Simulation summary

Compound & Case & Theory & Remark & Result \\
\hline
Gd- and F-doped o-Hf$_{0.5}$Zr$_{0.5}$O$_2$ (Pca2₁), Gd on 3.12% of cation sites and F on 1.56% of anion sites & zero pressure, one Zr$_{16}$Hf$_{15}$GdO$_{63}$F SQS & r2SCAN+rVV10 & not checked against measurements; 4f levels left out & calculated E$_g$ (counting any defect levels) 4.57 eV \\
a stack of α-In2Se3 (fourfold side down), α-In2Se3 (fourfold side up) and α-In2Se3 (fourfold side down) (bottom to top) in AbBcA CaBbC AbBcA stacking & sites lettered from the bottom, anions in capitals & r2SCAN+rVV10 & not checked against measurements & calculated E$_g$ 0.84 eV \\
wurtzite GaN with Be on 12.5% of the cation sites and Ti on 12.5% of the cation sites & stress-free, one quasi-random Ga36Be6Ti6N48 cell & LDA & the same calculation in HSE06 missed its lab check & calculated E$_g$ (counting any defect levels) 1.54 eV \\
Ruddlesden-Popper Sr3Ti2O7 with 4 Ba for Sr in 2 formula units & lowest arrangement found, stress-free, space group Fmm2 & HSE06 on r2SCAN+rVV10 geometries & not checked against measurements & calculated E$_g$ 3.63 eV \\
Hf$_{0.5}$Zr$_{0.5}$O$_2$ + 12.5 at.% In + 12.5 at.% Ta (cation basis), orthorhombic Pbca, antipolar & zero pressure, one Hf$_{12}$Zr$_{12}$In$_4$Ta$_4$O$_{64}$ SQS & HSE06 on r2SCAN+rVV10 geometries & not checked against measurements & calculated E$_g$ (counting any defect levels) 5.19 eV \\
wz-Al$_{0.83}$Sc$_{0.17}$N with a cation-site In concentration of 2.08% & zero pressure, one Al$_{39}$Sc$_8$InN$_{48}$ SQS & HSE06 & this method missed its lab check & calculated E$_g$ (counting any defect levels) 5.09 eV \\
polar orthorhombic ZrO$_2$ (space group 29) with cation-site Sc at 6.25% and compensating O vacancies on 1.56% of the O sublattice & (001) film, equibiaxial strain -2%, one SQS realization (Zr$_{30}$Sc$_2$O$_{63}$), lowest unconstrained path found for polarization switching in 32 f.u. & HSE06 on r2SCAN+rVV10 geometries & - & calculated E$_g$ (at the transition state) 5.07 eV \\
perovskite BaTiO3 & (001) film at -1% biaxial strain, space group Cm & DD-PBE0 on r2SCAN+rVV10 geometries & not checked against measurements; functionals give different space groups & calculated E$_g$ 3.57 eV \\
monoclinic P21/c ZrO$_2$ with 6.25% Sn substitution on the cation sublattice and 3.12% uncompensated vacancies on the O sublattice & zero pressure, one Zr$_{30}$Sn$_2$O$_{62}$ SQS & HSE06 & not checked against measurements & calculated E$_g$ (counting any defect levels) 3.40 eV \\
180° DW on (11$\bar{2}$0) in wurtzite-type AgI & armchair inversion domain boundary, -3% biaxial strain perpendicular to the c axis & HSE06 on r2SCAN+rVV10 geometries & not checked against measurements; small changes of the gap are unreliable & calculated E$_g$ (of a single domain, on the supercell's k-mesh) 2.46 eV; calculated E$_g$ (with the walls, on the supercell's k-mesh) 2.41 eV; ΔE$_v$ (relative to single domain) -0.04 eV; conduction band minimum relative to that of a single domain -0.09 eV \\
orthorhombic Pca2_1 Hf$_{0.5}$Zr$_{0.5}$O$_2$ with Gd and Ga on 3.12% and 3.12% of the cation sites and compensating V_O on 1.56% of the O sites & zero pressure, one Hf$_{15}$Zr$_{15}$GdGaO$_{63}$ SQS & HSE06 on r2SCAN+rVV10 geometries & not checked against measurements; 4f levels left out & calculated E$_g$ (counting any defect levels) 5.10 eV \\
wurtzite AlN with B on 8.33% of the cation sites & (0001) film at +3% biaxial strain, one quasi-random Al44B4N48 cell & HSE06 on r2SCAN+rVV10 geometries & this method missed its lab check & calculated E$_g$ (counting any defect levels) 5.10 eV \\
tetragonal (P42/nmc) ZrO2 with Cd on 9.38% of the cation sites and compensating vacancies on 4.69% of the O sites & stress-free, one quasi-random Zr29Cd3O61 cell & HSE06 on r2SCAN+rVV10 geometries & not checked against measurements; the tetragonal cell is distorted, and is tetragonal only on average & calculated E$_g$ (counting any defect levels) 4.93 eV \\
wz-Ga$_{0.75}$Sc$_{0.25}$N with a cation-site B concentration of 8.33% & zero pressure, one Ga$_{32}$Sc$_{12}$B$_4$N$_{48}$ SQS & LDA & the same calculation in HSE06 missed its lab check & calculated E$_g$ (counting any defect levels) 2.11 eV \\
wz-GaN with a cation-site Sc concentration of 8.33% & (0001) film, equibiaxial strain -3%, one SQS realization (Ga$_{44}$Sc$_4$N$_{48}$), lowest unconstrained path found for polarization switching in 48 f.u. & HSE06 on r2SCAN+rVV10 geometries & - & calculated E$_g$ (at the transition state) 3.44 eV \\
P42/nmc-phase HfO$_2$ whose cation sites are 3.12% Ba and whose O sites are 1.56% vacant, the vacancies compensating the dopant & -2% biaxial strain relative to the polar phase's (001) plane, lowest-energy orientation for this phase, one Hf$_{31}$BaO$_{63}$ SQS cell & HSE06 on r2SCAN+rVV10 geometries & not checked against measurements; the tetragonal cell is distorted, and is tetragonal only on average & calculated E$_g$ (counting any defect levels) 5.82 eV \\